Simulation summary

At the GAM level, VMnCoPt (#47) (remark: doubtful) shows an orbital contribution to the magnetic moment of the most magnetic element of 0.025 Bohr magnetons.
According to LDA, Fe3ZnCd2 (#123) has an orbital contribution to the magnetic moment of the most magnetic element of 0.073 Bohr magnetons, a Hill-averaged Poisson ratio of 0.324, a longitudinal sound speed in the polycrystalline material of 4.985 km s⁻¹, a transverse sound velocity vt of the polycrystalline aggregate of 2.546 km s⁻¹ and a Debye temperature from elastic constants of 356.4 K.
At the r²SCAN level, LaMnSiN (#129) (uniaxial strain ∥ [001]: -3.6%, transverse dimensions constant) (remark: doubtful) shows an orbital contribution to the magnetic moment of the most magnetic element of 0.018 Bohr magnetons, a total energy per atom referenced to zero strain of 17.20 meV per atom and a uniaxial stress σ (positive in tension) of -10.15 GPa.
According to PBEsol, MnRu2Al3 (#123) has an orbital contribution to the magnetic moment of the most magnetic element of 0.040 Bohr magnetons, a Hill-averaged Poisson ratio of 0.263, a longitudinal sound speed in the polycrystalline material of 6.546 km s⁻¹, a transverse sound velocity vt of the polycrystalline aggregate of 3.711 km s⁻¹ and a Debye temperature from elastic constants of 520.6 K.